First-principles data

DFT-PBE run on ordered HfSnS1.5Se2.5 (Pm, No. 6), neutral vacant S site (site 3 of 3), relative to the pure elements, supercell of 24 atoms (remark: doubtful: it includes the strain energy of another functional's geometry) finished: E_form = 1.09 eV
vdW-DF run on rock-salt LaAs (Fm-3m), neutral O interstitial, 32-atom cell, La-rich (remark: doubtful: it includes the strain energy of another functional's geometry) finished: E_form = -2.38 eV
DFT (LDA) run on CoPt2NiSi4 (Pm), neutral Co-on-Pt antisite (next to 2 Co, 2 Pt and 6 Si), 32-atom cell, from the pure elements (remark: doubtful: it includes the strain energy of another functional's geometry) finished: E_form = 0.48 eV
MACE-MPA-0 (machine-learned potential) run on ordered In0.8Ga0.2As (Cm, No. 8), neutral As on the In site (site 2 of 2), relative to the pure elements, supercell of 30 atoms finished: E_form = 1.42 eV
revTPSS run on HgZnS2 (Cm), neutral Hg-on-Zn antisite (site 1 of 3), 36-atom cell, from the pure elements (remark: doubtful: it includes the strain energy of another functional's geometry) finished: E_form = 1.26 eV
DFT (LDA) run on Cu1 Ge1 In1 Se4 (I-4, No. 82), neutral Cu on the In site, relative to the pure elements, supercell of 35 atoms (remark: doubtful: it includes the strain energy of another functional's geometry) finished: E_form = 2.23 eV
DFT-r2SCAN run on Al4P3As (Pm), neutral P vacancy (site 1 of 3), 32-atom cell, from the pure elements finished: E_form = 4.91 eV
DFT-PBE run on Pt1 Ru2 (Immm, No. 71), neutral vacant Ru site, in the platinum-rich limit, using a cell of 27 atoms finished: E_form = 2.42 eV
MACE-MPA-0 (machine-learned potential) run on As1 Ga6 P5 (P3m1, No. 156), neutral vacant Ga site (site 6 of 6), relative to the pure elements, supercell of 36 atoms finished: E_form = 2.37 eV
DFT-r2SCAN run on TaMoSe4 (P-6m2), neutral Ta vacancy, 24-atom cell, from the pure elements (remark: doubtful: it includes the strain energy of another functional's geometry) finished: E_form = 3.98 eV
DFT-r2SCAN run on ordered Sc0.75In0.25N (Pm-3m, No. 221), neutral vacant Sc site, relative to the pure elements, supercell of 32 atoms finished: E_form = 9.63 eV
DFT-PBE run on S1 Se1 Te1 Zn3 (P3m1, No. 156), neutral S on the Se site, relative to the pure elements, supercell of 24 atoms (remark: doubtful: it includes the strain energy of another functional's geometry) finished: E_form = -0.24 eV
DFT-PBE run on Ge1 Hf1 O8 Ti1 Zr1 (I-4, No. 82), neutral vacant O site (next to 1 Ge), relative to the pure elements, supercell of 24 atoms (remark: doubtful: it includes the strain energy of another functional's geometry) finished: E_form = 3.50 eV
DFT-PBE run on ordered YSc1.5In0.5N3 (Cm, No. 8), neutral In on the Y site (site 1 of 2), relative to the pure elements, supercell of 24 atoms (remark: doubtful: it includes the strain energy of another functional's geometry) finished: E_form = 4.09 eV
r²SCAN+D3(BJ)-ATM run on ordered ScGa0.5Al0.5O3 (Cm, No. 8), neutral vacant Sc site (6-fold site), relative to the pure elements, supercell of 30 atoms (remark: doubtful: it includes the strain energy of another functional's geometry) finished: E_form = 12.36 eV
LAK run on ordered SnS1.25Se0.75 (Pm, No. 6), neutral Se on the Sn site (site 3 of 4), relative to the pure elements, supercell of 24 atoms (remark: doubtful: it includes the strain energy of another functional's geometry) finished: E_form = 2.41 eV
DFT-r2SCAN run on In1 N4 Sc2 Y1 (R-3m, No. 166), neutral vacant In site, relative to the pure elements, supercell of 32 atoms finished: E_form = 5.66 eV
PET-MAD-S 1.6 (machine-learned potential) run on Nb2InC MAX phase (P63/mmc, No. 194), neutral N interstitial, relative to the pure elements, supercell of 32 atoms finished: E_form = 0.55 eV
DFT-PBEsol run on ordered Mg0.5Zn0.5Te (R3m, No. 160), neutral vacant Zn site (site 1 of 2), relative to the pure elements, supercell of 32 atoms finished: E_form = 2.58 eV
DFT-PBEsol run on Al6 W1 Zr1 (C2/m, No. 12), neutral Zr on the Al site (next to 8 Al, 3 W and 1 Zr), biaxially strained by +1% in the (001) plane (tetragonal {101}), cell of 24 atoms, relative to the elemental phases finished: E_form = 1.25 eV
SevenNet-0+D3(BJ) (machine-learned potential) run on W4S5Se3 (Pm), neutral W vacancy (site 2 of 4), 24-atom cell, from the pure elements finished: E_form = 3.12 eV
DFT-PBE run on Cr1 F3 (R-3c, No. 167), neutral H interstitial, in the chromium-rich limit, using a cell of 32 atoms finished: E_form = 1.18 eV
DFT-PBE run on C49 ZrSi2, neutral vacant Zr site, in the silicon-rich limit, using a cell of 30 atoms (remark: doubtful: it includes the strain energy of another functional's geometry) finished: E_form = 1.71 eV
PBE+D3(BJ) run on ordered In0.75Al0.25P0.75As0.25 (Pm, No. 6), neutral vacant In site (site 1 of 3), relative to the pure elements, supercell of 32 atoms (remark: doubtful: it includes the strain energy of another functional's geometry) finished: E_form = 4.37 eV
PBE+D3(BJ) run on β-Bi2Pd, neutral vacant Bi site, 27-atom supercell at -1.2% equibiaxial strain parallel to (001), Bi-rich growth conditions finished: E_form = 0.88 eV
PET-OMat-S (machine-learned potential) run on CdZnAsCl (R3m), neutral Zn vacancy, 28-atom cell, from the pure elements finished: E_form = 2.09 eV
DFT-r2SCAN run on ordered In0.5Al0.5BP2 (R3m, No. 160), neutral vacant P site (next to 1 Al and 3 B), relative to the pure elements, supercell of 32 atoms finished: E_form = 3.47 eV
DFT (LDA) run on S4 Ta1 W1 (P-6m2, No. 187), neutral vacant S site (next to 3 Ta), relative to the pure elements, supercell of 24 atoms (remark: doubtful: it includes the strain energy of another functional's geometry) finished: E_form = 3.35 eV
MACE-MPA-0 (machine-learned potential) run on As2 Se3, neutral vacant As site (3-fold site) in a sheet, in the selenium-rich limit, using a cell of 30 atoms finished: E_form = 0.41 eV
DFT (LDA) run on trigonal Se (P3221), neutral H interstitial, 27-atom cell, from the pure elements (remark: doubtful: it includes the strain energy of another functional's geometry) finished: E_form = 0.48 eV
PBE+D3(BJ) run on Mo3 S6 Ta1 Te2 (P-6m2, No. 187), neutral Ta on the Mo site (next to 6 Te), relative to the pure elements, supercell of 36 atoms finished: E_form = 0.06 eV
PET-MAD-S 1.6 (machine-learned potential) run on 6H-ZnS, neutral S interstitial, in the zinc-rich limit, using a cell of 36 atoms finished: E_form = 4.37 eV